Simulation summary

ErRh2Si in R-3m by GGA-PBE → elastic shear modulus 74.7 GPa, modulus of elasticity in tension 194 GPa
K2Mn3F12 in R-3m by the learned potential PET-OMATPES → relative energy ΔE of the lowest-energy competitor found (crystal = 0, energies and relaxed geometries from the same ML force field) -7 meV per atom
BaSr2CoO5 in I4/mcm by r²SCAN → magnetic moment 0.00 μB/atom
L12 HfAl3 in Pm-3m by r²SCAN → elastic shear modulus 71 GPa, modulus of elasticity in tension 177 GPa